* thermal (plasma-free) ALD of Ru on Ru(0001), RuF₅ + B₂H₆ chemistry, doses: 10 Pa for 2 s then 100 Pa for 10 s, with 5 s purges: a mean-field microkinetic model on r²SCAN+rVV10//rev-vdW-DF2 (worse than guessing on published processes) (remark: this model missed its lab check; self-limited growth, with solid Ru2B3 favoured) net growth per cycle (GPC) of Ru at 100 °C 2.3 atoms/nm²